Computed values

Calculations on SiBr$_{3}$N(CH$_{3}$)$_{2}$* ⟶ SiBr$_{2}$N(CH$_{3}$)$_{2}$* + Br* on the Si-terminated ZrSi$_{2}$(021) surface (c < a < b) with rev-vdW-DF2 yield a silicon-bromine distance in the activated complex (bond being broken) of 2.46 Å, a magnitude of the imaginary frequency at the transition state in the rigid-slab approximation of 75 cm⁻¹, a net Bader charge of the adsorbate at the transition state of -0.40 e and a ZPE correction to the forward barrier of -0.02 eV.